Calculated properties

YPt2Al in P63/mmc was studied in r2SCAN, where its total magnetic moment per atom equals 0.00 Bohr magnetons per atom.
Within PBEsol, La5BaTe8 in I-4 is found to have a total magnetic moment per atom of 0.00 Bohr magnetons per atom.
Within r2SCAN, ErPdTl in P-62m (remark: 4f moments left out) is found to have a total magnetic moment per atom of 0.00 Bohr magnetons per atom.
Within r2SCAN+rVV10, Na2HfO6H6 in R-3 is found to have a total magnetic moment per atom of 0.00 Bohr magnetons per atom.